DFT results

At the r²SCAN level, ordered MgZn$_{0.25}$Cd$_{0.75}$Al in P$\bar{4}$3m shows a min. optical phonon freq. at Γ (imag. as negative) of 78.22 cm^-1.
At the rev-vdW-DF2 level, BaHfAs$_{2}$ in R$\bar{3}$m shows an average volume per atom of 27 Å³ per atom.
At the WC level, La$_{6}$SbPSe$_{4}$ in C2/m (with the lattice vectors of La$_{6}$AsPSe$_{4}$) shows a density of states within about 0.4 eV of the Fermi energy of 0.489 states/eV per atom.
According to HLE16, Mg$_{2}$CuInS$_{4}$ in I$\bar{4}$2m has a conduction-band effective mass of 0.39 m_0.